Calculations on TaIrSe4 (Cm) with r2SCAN+rVV10 yield an average electron effective mass of 0.58 m0.

With DFT (r2SCAN), we obtain for Na2ErBiS4 (P2/m) an average electron effective mass of 0.44 m0.

With r2SCAN+U+rVV10, we obtain for CrSn₂F₆ (P1̄, #2) an average electron effective mass of 1.30 m0.

Calculations on LaPuO₅ (C2/c, #15) with DFT (r2SCAN) yield an average electron effective mass of 3.70 m0.